First-principles data

* TbMg in Pm-3m, Mn incorporated on the Mg sublattice, 25% Mn: DFT-PBEsol lattice constant a 3.674 Å, mean distance from the doped site to its 8 nearest neighbours 3.182 Å, change in volume per atom -6.976 %
* AlInV4C2 in P-6m2, neutral vacant C site, 32-atom cell, from the pure elements: DFT-HSE06 (remark: doubtful: it includes the strain energy of another functional's geometry) formation energy 2.82 eV